[r2SCAN] monoclinic ordered Hf0.5Zr0.5PtS4 [#12] (remark: doubtful: it includes the strain energy of another functional's geometry): ΔE_mix vs. P-3m1 HfPtS4 and P-3m1 ZrPtS4 = 0.237 meV atom⁻¹